{"compound": "Ta₂Nb₃", "space_group": "Fmmm", "method": "MACE-MPA-0 (machine-learned potential)", "formation energy [eV per atom]": 0.0}
{"compound": "AuNi₃", "space_group": "Pm3̄m", "method": "PET-OMat-S (machine-learned potential)", "formation energy [eV per atom]": 0.1}